According to r2SCAN+rVV10, a Mg atom (in C5H5Mg; bonded to 5 C, and to Si of the surface) of the adsorbed product of the step Si-H* + MgCp2 → Si-Mg(C5H5)* + CpH on Si(100)-(2×1) with two H atoms per dimer, one at each end (coverage 0.85 × 10¹⁴ cm⁻²) (remark: the product may have lower forms) has a shortest bond length Mg-C of 2.30 Å, a longest bond length Mg-C of 2.31 Å, a bond length Mg-Si (to the surface) of 2.55 Å and a height above the adsorbate-free surface's top heavy atom of 2.4 Å.